Computed values

the reaction Rh(EtCp)(cod)* → Rh(cod)* + (EtCp)* on Rh(211) precovered with 1.1 (EtCp) per nm² (1.78 nm² cell, cod: 1,5-cyclooctadiene) was studied in optB88-vdW//rev-vdW-DF2 (remark: the same calculation in rev-vdW-DF2 missed its lab check on clean surfaces' barriers), where its transition-state level on the energy profile, with the gas-phase reactant as zero equals -2.44 eV.

the cleavage of adsorbed Si2H6 into 2 surface-bound SiH3 fragments on the (0001) surface of ruthenium already carrying 1.9 acetylacetonate groups per square nanometer (1.59 nm² cell, acac: acetylacetonate) was studied in r²SCAN+rVV10//rev-vdW-DF2 (remark: the same calculation in rev-vdW-DF2 missed its lab check on clean surfaces' barriers; the barrier may be too high, as the path starts above the reactants' lowest state; an earlier saddle may be higher), where its transition-state level on the energy profile, with the gas-phase reactant as zero equals -4.40 eV.

Within rev-vdW-DF2, CH3CH(CH3)OH* → CH3CH(CH3)O* + H* on acac-precovered Mo(110) (2.3 acac/nm²) (1.75 nm² cell, acac: acetylacetonate) (remark: this method missed its lab check on clean surfaces' barriers; the layer has a lower arrangement that the search missed; any barrier to entering the layer is left out) is found to have a transition-state level on the energy profile, with the gas-phase reactant as zero of -0.42 eV.